Calculations on Sn$_{3}$Hf$_{2}$S$_{2}$Se$_{8}$ in P3m1 (+4.5% (0001) biaxial strain) with rev-vdW-DF2 yield an E(ε) − E(0) of 35.58 meV per atom and a mean in-plane stress σ$_{∥}$ (positive = tensile) of 4.696 GPa.
Calculations on Au7In2Ga2 in C2/m (-1.5% biaxial strain in the (001) plane) with DFT (PBEsol) (remark: doubtful) yield an E(ε) − E(0) of 2.706 meV per atom.
With optB88-vdW, we obtain for Co$_{3}$CrS$_{4}$ in P$\bar{4}$3m (-1% (001) biaxial strain) an E(ε) − E(0) of 1.552 meV per atom and a mean in-plane stress σ$_{∥}$ (positive = tensile) of -1.425 GPa.
Calculations on Ta3Co5 in Cmmm (-2.4% uniaxial strain along [010]) with PET-OMat-S (machine-learned potential) yield an E(ε) − E(0) of 4.688 meV per atom and a uniaxial tensile stress (negative in compression) of -4.727 GPa.
Calculations on antiperovskite Ba3SnO in Pm-3m (-3% uniaxial strain along [001]) with WC yield an E(ε) − E(0) of 6.587 meV per atom and a uniaxial tensile stress (negative in compression) of -2.317 GPa.
With CHGNet 0.3.0 (machine-learned potential), we obtain for Ni$_{3}$PdTi$_{2}$ZrP$_{4}$ in Pm ((001) in-plane biaxial strain of +3%, no out-of-plane cell relaxation) an E(ε) − E(0) of 20.51 meV per atom and a mean in-plane stress σ$_{∥}$ (positive = tensile) of 6.980 GPa.
Calculations on SnTlSbBr$_{6}$ in P312 (-3.6% (0001) biaxial strain) with DFT (PBEsol) yield an E(ε) − E(0) of 6.292 meV per atom and a mean in-plane stress σ$_{∥}$ (positive = tensile) of -0.724 GPa.
Calculations on P in R$\bar{3}$m ([0001] axis strained uniaxially by -1.2%) with rVV10 yield an E(ε) − E(0) of 0.363 meV per atom and a uniaxial tensile stress (negative in compression) of -0.347 GPa.